First-principles data

AgF2H in R-3m, +1% biaxial strain in the (0001) plane by rSCAN → volume 13.9 Å³/atom
C18H8N4Te2 in C2/m, ε_biax = -2% in the (001) plane by HSE06+D3(BJ) → volume 10.5 Å³/atom